Compound  Space group  System  Functional  Lowest optical phonon frequency at Γ (imaginary shown as negative) [1/cm]
Au₂SiSe₃  Cmc2₁, #36  with the lattice vectors of Au₂SiS₃  rVV10  33.52